| crystal | space group | case | theory | remark | density of states N(E) averaged over approximately EF ± 0.4 eV [states/eV per atom] |
|---|---|---|---|---|---|
| palladium nickel germanide (PdNiGe) | P4/nmm | neutral point defect Pd_Ge, cell size N_atoms = 24 | DFT (PBEsol) | doubtful | 0.458 |
| tantalum niobium nitride (TaNb₂N₃) | P2₁/m | - | PW91 | - | 0.408 |
| L12 Pd₃Pt | - | - | r2SCAN meta-GGA | doubtful | 1.500 |
| tantalum molybdenum nitride (TaMoN₂) | P3 | neutral point defect V_Mo (site 2 of 3), cell size N_atoms = 36 | r2SCAN meta-GGA | - | 0.328 |
| titanium tungsten tantalum silicide (TiW₂TaSi₄) | Pmm2 | - | DFT (PBE) | - | 0.476 |
| GeGa2Sb2Te7 | P3m1 | Ti substituting for Ga (site 1 of 2), 1 in 8 | WC | - | 0.400 |
| intermetallic Cu₂GaBi | P6̄m2 | point defect Pb_Bi, site fraction 1/8 | AM05 | doubtful | 0.299 |
| yttrium hexaboride (YB₆) | Pm3̄m | neutral point defect V_Y, cell size N_atoms = 28 | DFT-LDA | - | 0.063 |
| WC-type NbN | P-6m2 | C substituting for N, under -0.5% of biaxial strain in the (0001) plane, 1 in 27 | DFT (PBE) | - | 0.164 |
| titanium molybdenum silicide (TiMoSi₄) | F222 | - | r2SCAN+rVV10 | - | 0.325 |
| tantalum germanide (Ta₅Ge₃) | Fmmm | neutral point defect V_Ge (9-fold site), cell size N_atoms = 32 | r2SCAN meta-GGA | doubtful: the average over energy may be far from the value at the Fermi level itself, and can even change the other way | 0.321 |
| SrPtSb | P-6m2 | Sn substituting for Sb, under +0.75% of biaxial strain in the (0001) plane (on the ordered crystal's own axes), 12.5% Sn | DFT (PBEsol) | - | 0.479 |
| thorium titanium boride (ThTiB₄) | Cmmm | neutral point defect V_Th, cell size N_atoms = 24 | r2SCAN+SOC | - | 0.333 |
| Mg6AlSn | P-6m2 | Ag substituting for Mg (site 2 of 2), 1 in 18 | DFT (PBEsol) | - | 0.415 |
| Pt1 Se2 Te2 Ti1 | - | freestanding sheet | DFT (PBE) | - | 0.397 |
| intermetallic Mo₃Ir | Pm3̄n | point defect Pt_Ir, doped with 25% platinum | DFT (PBEsol) | - | 1.053 |
| intermetallic Mg₂AuCu₃ | R3̄m | neutral point defect Au_Cu, in-plane biaxial strain of -0.75%, (0001) orientation (pseudocubic {111}), 24-atom simulation cell | WC | - | 0.373 |
| Laves phase CsBi2 | Fd-3m | Sb substituting for Bi, 1 in 16 | DFT (PBE) | doubtful | 0.377 |
| Al1 B4 Si1 Ta6 | C2/m | - | DFT (PBE) | - | 0.366 |
| intermetallic Ca₃Au | Pnma | - | DFT (PBEsol) | - | 0.847 |
| Ta5NbN3 | Cm | neutral Nb-on-Ta antisite (site 3 of 3), 27-atom cell | r2SCAN meta-GGA | - | 0.348 |
| zirconium niobium carbide (Zr₃NbC₄) | R3̄m | - | optB86b-vdW | - | 0.252 |
| As1 Nb1 P1 Ta1 | Imm2 | - | LAK | - | 0.175 |
| barium niobium titanium oxide (Ba₂NbTiO₆) | P4/mmm | point defect La_Ba, doped with 25% lanthanum | DFT (PBEsol) | - | 0.272 |